Yb2Sn in P63/mmc, no. 194, (10-10) surface, YbSn termination above 2 Yb by r²SCAN -> surface energy 1.08 J/m2
calcite-type InBO3, (10-14) surface, O termination above InBO by r²SCAN -> surface energy 0.92 J/m2